Relaxed structures from a DFT study of In on Al's site at the As core of the 30° Shockley partial in AlAs (F-43m)

They can include metastable forms and reference structures, such as a clean host or a free molecule. Learned potentials proposed many of the starting structures, and made any amorphous part.

The defect in the dipole's cell (Al287As288In, charge +2), relaxed in r2SCAN:
576
Lattice="21.4726 -19.6914 0.9582 20.3661 19.6914 -0.876 0 0 16.0645" pbc="T T T"
As 12.513 9.421 -0.376
Al 14.849 10.229 -0.259
Al 28.766 10.237 -0.314
As 17.216 6.142 -0.204
As 24.182 6.134 -0.169
Al 19.539 6.952 -0.17
Al 26.487 6.957 -0.222
As 19.512 9.409 -0.188
As 26.462 9.407 -0.232
Al 21.831 10.223 -0.182
As 14.875 12.697 -0.241
As 21.832 12.682 -0.152
Al 17.21 13.507 -0.164
Al 24.145 13.498 -0.18
As 21.942 2.855 -0.083
Al 17.284 3.686 -0.134
Al 24.245 3.681 -0.105
As 17.272 15.971 -0.083
As 24.166 15.956 -0.107
Al 19.608 16.805 -0.055
Al 15.261 0.413 0.028
Al 22.07 0.401 0.044
Al 19.903 -2.872 0.172
Al 26.906 -2.873 0.242
Al 13.024 -2.95 0.268
As 29.338 -6.956 0.389
As 31.687 -3.608 0.387
Al 10.744 -6.31 0.461
Al 31.666 -6.104 0.481
As 10.778 -3.9 0.464
As 8.401 -7.016 0.591
Al 6.098 -2.901 0.708
Al 34.045 -2.858 0.804
As 6.123 -0.426 0.833
Al 3.89 0.446 0.942
As 41.261 -0.422 1.044
Al 38.966 0.417 1.098
As 34.247 -0.395 1.166
As 4.231 2.887 1.199
Al 6.593 3.686 1.267
As 6.651 6.147 1.371
Al 34.575 3.779 1.462
As 34.592 6.215 1.504
As 11.427 2.966 1.644
Al 8.995 6.937 1.553
Al 11.344 10.255 1.611
As 9.516 -0.654 1.738
As 32.258 3.043 1.665
As 13.718 6.165 1.709
Al 29.948 7.015 1.66
As 29.94 9.455 1.676
Al 13.776 3.712 1.78
Al 27.699 3.701 1.845
As 20.704 6.133 1.847
As 27.658 6.153 1.779
Al 23.018 6.949 1.839
Al 16.047 6.968 1.79
As 16.025 9.427 1.763
As 22.988 9.404 1.823
Al 18.353 10.233 1.817
Al 25.3 10.218 1.785
As 18.365 12.694 1.847
As 25.291 12.67 1.812
As 18.456 2.86 1.897
As 25.412 2.859 1.908
Al 20.771 3.677 1.913
Al 20.688 13.51 1.866
As 20.737 15.97 1.946
Al 23.058 16.804 1.927
As 30.123 -0.425 2.029
Al 25.556 0.407 2.031
As 16.307 -0.415 2.109
As 23.26 -0.424 2.055
In 11.841 0.427 2.118
Al 18.611 0.408 2.063
Al 32.265 0.674 2.107
As 18.759 -16.816 2.19
Al 21.08 -15.983 2.156
As 21.145 -13.525 2.24
As 21.083 -3.692 2.187
Al 16.441 -2.872 2.215
Al 23.397 -2.878 2.194
Al 16.541 -12.679 2.299
Al 23.47 -12.707 2.251
As 16.536 -10.23 2.328
As 23.493 -10.246 2.282
Al 18.851 -9.417 2.283
Al 25.82 -9.434 2.327
As 18.826 -6.962 2.269
As 25.813 -6.971 2.302
Al 14.184 -6.165 2.35
Al 21.142 -6.148 2.254
As 14.141 -3.706 2.311
As 28.103 -3.689 2.287
Al 30.429 -2.866 2.339
Al 28.14 -6.156 2.374
Al 9.549 -3.037 2.389
As 30.492 -10.276 2.47
Al 11.895 -9.445 2.461
As 11.881 -7.001 2.494
As 32.838 -6.953 2.518
Al 7.233 -6.217 2.612
Al 35.182 -6.173 2.718
As 7.24 -3.771 2.667
Al 7.464 0.413 2.725
As 35.239 -3.704 2.796
Al 37.597 -2.895 2.892
As 2.83 -0.423 2.963
Al 0.542 0.421 3.015
As 37.816 -0.436 3.09
Al 35.546 0.41 3.153
As 7.813 2.821 3.26
As 35.682 2.874 3.425
Al 33.437 7.011 3.533
Al 10.172 3.619 3.611
As 10.171 6.098 3.6
As 12.512 9.419 3.644
Al 31.104 3.848 3.683
As 31.105 6.267 3.665
Al 12.509 6.941 3.697
Al 28.777 10.245 3.701
As 14.94 2.855 3.831
As 28.867 2.878 3.847
As 17.211 6.135 3.814
As 24.189 6.137 3.846
Al 19.536 6.95 3.848
Al 26.494 6.966 3.792
As 19.513 9.409 3.827
As 26.469 9.418 3.783
Al 14.847 10.231 3.761
Al 21.834 10.227 3.835
As 14.868 12.7 3.781
Al 24.161 13.509 3.836
As 21.947 2.857 3.93
Al 17.273 3.676 3.885
Al 24.248 3.682 3.909
As 21.843 12.688 3.864
Al 17.204 13.506 3.857
As 17.258 15.969 3.944
As 24.213 15.973 3.907
Al 28.959 0.417 4.027
Al 19.592 16.801 3.966
As 19.805 -0.419 4.065
As 26.687 -0.428 4.074
Al 15.129 0.41 4.11
Al 22.101 0.404 4.053
As 22.219 -16.811 4.159
Al 17.626 -15.979 4.215
Al 24.552 -15.983 4.172
As 17.612 -3.696 4.218
As 24.577 -3.699 4.224
Al 19.918 -2.874 4.188
As 17.675 -13.521 4.292
As 24.625 -13.524 4.262
Al 19.993 -12.699 4.256
Al 26.96 -12.712 4.328
As 20.005 -10.241 4.288
As 26.993 -10.246 4.348
Al 15.38 -9.424 4.348
Al 22.326 -9.426 4.287
As 15.358 -6.975 4.342
As 22.309 -6.967 4.27
Al 17.666 -6.151 4.28
Al 24.631 -6.158 4.296
Al 12.974 -2.923 4.33
Al 26.895 -2.88 4.263
As 12.84 -0.48 4.348
As 13.071 -10.246 4.437
As 29.34 -6.954 4.405
As 31.699 -3.613 4.401
Al 29.327 -9.433 4.455
Al 10.688 -6.147 4.487
Al 31.67 -6.109 4.497
As 10.645 -3.658 4.497
As 8.395 -6.996 4.607
Al 6.17 -2.903 4.719
Al 34.069 -2.884 4.8
As 6.424 -0.437 4.814
Al 4.086 0.412 4.936
As 41.208 -0.426 5.079
Al 38.923 0.42 5.14
Al 32.234 0.675 5.089
As 34.375 -0.436 5.153
As 4.263 2.869 5.206
Al 6.612 3.675 5.265
As 6.66 6.14 5.376
Al 34.588 3.775 5.454
As 34.595 6.212 5.52
As 32.28 3.023 5.648
Al 8.997 6.944 5.571
Al 11.344 10.258 5.629
As 11.395 2.783 5.697
As 13.693 6.118 5.729
Al 29.945 7.021 5.695
As 29.938 9.458 5.699
Al 13.738 3.651 5.81
Al 27.694 3.705 5.843
As 27.656 6.156 5.796
Al 16.028 6.942 5.806
As 16.017 9.406 5.777
As 22.99 9.405 5.839
Al 18.346 10.222 5.832
Al 25.302 10.219 5.801
As 25.293 12.671 5.833
As 18.464 2.861 5.91
As 25.409 2.86 5.925
Al 20.777 3.68 5.926
As 20.708 6.135 5.862
Al 23.021 6.95 5.853
As 18.365 12.684 5.86
Al 20.689 13.506 5.878
Al 23.063 16.807 5.93
As 30.241 -0.385 6.018
As 20.743 15.968 5.954
As 16.36 -0.425 6.082
As 23.247 -0.424 6.087
Al 18.646 0.41 6.057
Al 25.539 0.407 6.07
As 18.75 -16.814 6.21
Al 21.073 -15.981 6.176
As 21.082 -3.693 6.21
Al 16.45 -2.882 6.219
Al 23.395 -2.879 6.214
As 21.141 -13.523 6.257
Al 16.542 -12.679 6.315
Al 23.465 -12.699 6.268
As 16.536 -10.23 6.349
As 23.492 -10.24 6.298
Al 18.851 -9.417 6.302
Al 25.821 -9.429 6.345
As 18.825 -6.962 6.291
As 25.819 -6.964 6.318
Al 21.141 -6.15 6.273
As 14.158 -3.737 6.31
As 28.118 -3.676 6.299
Al 30.445 -2.837 6.341
Al 11.662 0.396 6.33
Al 11.894 -9.45 6.445
As 11.884 -7.008 6.441
Al 14.194 -6.186 6.359
Al 28.146 -6.147 6.39
As 30.492 -10.271 6.488
As 32.836 -6.95 6.538
Al 7.235 -6.217 6.639
Al 9.54 -3.012 6.633
Al 35.178 -6.165 6.741
As 7.233 -3.771 6.72
As 35.225 -3.691 6.83
Al 37.581 -2.884 6.916
As 2.862 -0.417 6.911
Al 0.568 0.421 6.987
Al 7.366 0.439 6.954
As 37.743 -0.419 7.133
Al 35.461 0.465 7.224
As 9.539 -0.607 7.268
As 7.778 2.859 7.296
As 35.665 2.907 7.451
Al 33.432 7.017 7.548
Al 10.164 3.607 7.629
As 10.171 6.087 7.608
Al 31.105 3.768 7.682
As 31.12 6.21 7.675
Al 12.506 6.937 7.711
As 12.511 9.414 7.657
Al 28.766 10.239 7.72
As 14.966 2.856 7.846
As 17.215 6.141 7.829
Al 26.488 6.958 7.811
As 19.512 9.409 7.844
As 26.463 9.409 7.801
Al 14.848 10.225 7.774
As 14.874 12.694 7.792
As 21.943 2.856 7.949
As 28.85 2.893 7.857
Al 17.285 3.686 7.898
Al 24.246 3.682 7.927
As 24.183 6.135 7.864
Al 19.539 6.952 7.863
Al 21.831 10.224 7.851
As 21.833 12.682 7.881
Al 17.209 13.505 7.868
Al 24.147 13.499 7.853
As 17.271 15.969 7.949
As 24.169 15.957 7.926
Al 29.033 0.457 7.995
Al 19.608 16.804 7.977
As 19.777 -0.418 8.096
As 26.75 -0.416 8.075
Al 15.248 0.416 8.085
Al 22.078 0.402 8.079
As 22.229 -16.812 8.167
Al 17.621 -15.977 8.236
Al 24.562 -15.985 8.177
As 17.6 -3.693 8.241
As 24.587 -3.693 8.238
Al 19.908 -2.873 8.206
As 13.006 -0.466 8.195
As 17.675 -13.521 8.309
As 24.628 -13.526 8.269
Al 19.993 -12.699 8.274
Al 26.964 -12.722 8.338
As 20.008 -10.241 8.304
Al 22.329 -9.425 8.304
As 22.315 -6.966 8.286
Al 17.658 -6.15 8.299
Al 24.636 -6.153 8.312
Al 13.02 -2.93 8.324
Al 26.906 -2.872 8.273
As 26.994 -10.253 8.362
Al 15.372 -9.426 8.368
As 15.347 -6.975 8.368
As 29.337 -6.955 8.423
As 31.686 -3.608 8.42
As 13.052 -10.227 8.454
Al 29.325 -9.434 8.473
Al 10.745 -6.308 8.496
Al 31.665 -6.104 8.514
As 10.78 -3.897 8.503
As 8.402 -7.013 8.624
Al 6.103 -2.902 8.739
Al 34.044 -2.858 8.836
As 6.146 -0.429 8.876
Al 3.908 0.443 8.98
As 41.261 -0.422 9.076
Al 38.966 0.417 9.13
As 34.246 -0.395 9.198
As 4.235 2.885 9.231
Al 6.596 3.684 9.299
As 6.652 6.145 9.403
Al 34.575 3.778 9.494
As 34.592 6.214 9.536
Al 8.998 6.929 9.585
Al 11.344 10.252 9.643
As 11.438 2.817 9.692
As 32.258 3.043 9.697
As 13.705 6.136 9.742
Al 29.948 7.016 9.692
As 29.94 9.455 9.708
As 9.594 -0.617 9.796
Al 13.762 3.676 9.817
As 27.659 6.154 9.811
Al 16.036 6.952 9.822
As 16.019 9.414 9.795
Al 18.348 10.227 9.849
Al 25.303 10.222 9.817
As 25.297 12.676 9.845
As 18.458 2.86 9.93
As 25.413 2.86 9.94
Al 20.773 3.678 9.945
Al 27.7 3.702 9.878
As 20.705 6.134 9.879
Al 23.019 6.951 9.872
As 22.991 9.406 9.856
As 18.362 12.689 9.879
Al 20.687 13.507 9.898
As 20.737 15.969 9.978
Al 23.058 16.803 9.959
As 16.317 -0.417 10.145
As 23.267 -0.424 10.088
As 30.122 -0.425 10.061
Al 11.784 0.403 10.1
Al 18.618 0.409 10.099
Al 25.56 0.408 10.064
Al 32.264 0.674 10.14
As 18.759 -16.816 10.222
Al 21.08 -15.984 10.188
As 21.087 -3.694 10.221
Al 16.445 -2.874 10.248
Al 23.4 -2.878 10.227
As 21.144 -13.525 10.272
Al 16.542 -12.683 10.331
Al 23.469 -12.707 10.283
As 23.491 -10.246 10.314
Al 18.853 -9.419 10.316
As 18.83 -6.965 10.302
As 25.813 -6.97 10.334
Al 21.145 -6.15 10.286
As 14.147 -3.712 10.347
As 28.102 -3.687 10.319
As 16.539 -10.236 10.361
Al 25.818 -9.434 10.359
Al 14.186 -6.169 10.384
Al 28.138 -6.154 10.406
Al 9.564 -3.019 10.429
Al 30.429 -2.865 10.371
As 30.493 -10.282 10.502
Al 11.896 -9.447 10.493
As 11.883 -7.003 10.527
As 32.837 -6.955 10.55
Al 7.239 -6.207 10.644
As 7.253 -3.757 10.698
Al 35.182 -6.175 10.75
As 35.239 -3.706 10.828
Al 7.493 0.414 10.765
Al 37.596 -2.896 10.924
As 2.831 -0.424 10.993
Al 0.542 0.421 11.046
As 37.815 -0.436 11.121
Al 35.545 0.41 11.185
As 7.815 2.824 11.293
As 35.682 2.874 11.457
Al 10.185 3.59 11.632
As 10.178 6.075 11.622
Al 33.437 7.009 11.565
Al 31.104 3.847 11.716
As 31.105 6.267 11.697
Al 12.509 6.934 11.727
As 12.511 9.413 11.674
Al 28.778 10.246 11.733
As 17.209 6.133 11.846
Al 26.494 6.967 11.824
As 26.47 9.419 11.815
Al 14.845 10.227 11.792
As 14.867 12.697 11.813
As 14.943 2.854 11.866
As 28.867 2.878 11.879
Al 17.274 3.674 11.918
Al 24.249 3.683 11.942
As 24.19 6.138 11.878
Al 19.534 6.949 11.879
As 19.512 9.409 11.859
Al 21.833 10.227 11.866
As 21.844 12.688 11.895
Al 17.203 13.504 11.888
Al 24.161 13.51 11.868
As 24.214 15.974 11.939
As 21.948 2.858 11.963
As 17.257 15.968 11.975
Al 19.591 16.8 11.997
As 19.814 -0.421 12.095
As 26.688 -0.427 12.108
Al 15.087 0.406 12.115
Al 22.107 0.405 12.085
Al 28.96 0.417 12.06
As 22.219 -16.812 12.191
Al 17.626 -15.98 12.247
Al 24.552 -15.983 12.203
As 17.617 -3.699 12.25
Al 19.921 -2.875 12.219
As 12.748 -0.433 12.221
As 17.675 -13.522 12.325
As 24.625 -13.524 12.293
Al 19.993 -12.7 12.289
As 20.005 -10.242 12.322
Al 22.326 -9.426 12.319
As 22.309 -6.968 12.303
Al 17.669 -6.153 12.311
Al 24.632 -6.158 12.329
As 24.578 -3.699 12.257
Al 12.96 -2.888 12.336
Al 26.895 -2.879 12.296
Al 26.958 -12.711 12.359
As 26.992 -10.245 12.379
Al 15.383 -9.43 12.379
As 15.363 -6.983 12.371
As 29.339 -6.953 12.436
As 31.699 -3.613 12.433
As 13.072 -10.248 12.469
Al 29.326 -9.432 12.483
Al 10.691 -6.15 12.519
Al 31.669 -6.109 12.528
As 10.647 -3.662 12.531
As 8.395 -6.995 12.64
Al 6.171 -2.9 12.751
Al 34.069 -2.884 12.832
As 6.422 -0.433 12.841
Al 4.084 0.413 12.964
As 41.205 -0.426 13.108
Al 32.234 0.675 13.121
As 34.375 -0.436 13.186
Al 38.921 0.42 13.17
As 4.261 2.87 13.237
Al 6.609 3.676 13.296
As 6.66 6.141 13.405
Al 34.588 3.775 13.486
As 34.595 6.212 13.553
Al 8.998 6.943 13.587
As 11.391 2.788 13.731
As 32.28 3.023 13.68
Al 29.945 7.02 13.727
As 29.938 9.458 13.73
Al 11.345 10.258 13.657
Al 13.737 3.651 13.842
As 13.693 6.118 13.762
As 27.655 6.156 13.828
Al 16.028 6.942 13.839
As 16.017 9.406 13.809
Al 25.301 10.217 13.833
As 18.464 2.861 13.942
Al 27.694 3.705 13.876
As 20.707 6.134 13.893
Al 23.02 6.95 13.885
As 22.989 9.404 13.871
Al 18.346 10.221 13.864
As 18.364 12.684 13.892
As 25.291 12.67 13.865
Al 20.688 13.506 13.91
As 25.408 2.86 13.958
Al 20.776 3.679 13.959
As 20.741 15.967 13.985
Al 23.061 16.807 13.961
As 16.35 -0.424 14.08
As 23.248 -0.424 14.121
As 30.242 -0.385 14.051
Al 18.639 0.409 14.072
Al 25.54 0.407 14.103
As 18.749 -16.814 14.243
Al 21.072 -15.981 14.208
As 21.082 -3.693 14.244
Al 16.445 -2.879 14.243
Al 23.395 -2.879 14.247
As 21.141 -13.523 14.289
Al 16.542 -12.679 14.348
Al 23.465 -12.699 14.3
As 23.493 -10.24 14.33
Al 18.851 -9.417 14.335
As 18.825 -6.962 14.325
Al 21.142 -6.15 14.306
As 14.153 -3.734 14.309
As 28.118 -3.676 14.332
Al 11.647 0.385 14.289
As 16.536 -10.23 14.383
Al 25.821 -9.429 14.377
As 25.819 -6.964 14.351
Al 14.193 -6.184 14.376
Al 28.147 -6.147 14.422
Al 30.445 -2.837 14.374
As 30.493 -10.272 14.512
Al 11.895 -9.452 14.477
As 11.885 -7.011 14.472
As 32.836 -6.95 14.568
Al 7.233 -6.219 14.671
Al 9.533 -3.017 14.659
Al 35.178 -6.165 14.772
As 7.227 -3.774 14.752
As 35.225 -3.691 14.862
Al 37.581 -2.884 14.948
As 2.854 -0.417 14.937
Al 0.562 0.422 15.016
Al 7.357 0.438 14.981
As 37.743 -0.419 15.165
As 9.526 -0.614 15.279
Al 35.461 0.465 15.256
As 7.772 2.86 15.327
As 35.665 2.907 15.483
Al 10.149 3.64 15.64
As 10.166 6.112 15.63
Al 33.432 7.018 15.58
Al 31.105 3.769 15.715
As 31.12 6.21 15.707
Al 12.508 6.946 15.741
As 14.964 2.856 15.879
As 28.85 2.893 15.89
Al 29.033 0.457 16.028
As 13.045 -0.508 16.089
As 19.765 -0.417 16.121
As 26.749 -0.417 16.108
As 22.228 -16.812 16.199
Al 24.561 -15.984 16.208
Al 17.621 -15.976 16.269
As 17.675 -13.52 16.342
As 24.629 -13.525 16.301
Al 19.993 -12.699 16.307
As 20.008 -10.241 16.338
Al 22.329 -9.425 16.337
As 22.314 -6.965 16.319
Al 24.636 -6.154 16.344
Al 17.655 -6.147 16.33
As 17.593 -3.69 16.269
As 24.587 -3.693 16.271
Al 26.965 -12.721 16.369
As 26.995 -10.252 16.394
Al 15.37 -9.42 16.399
As 15.342 -6.967 16.394
As 13.051 -10.226 16.486
Al 29.327 -9.436 16.501
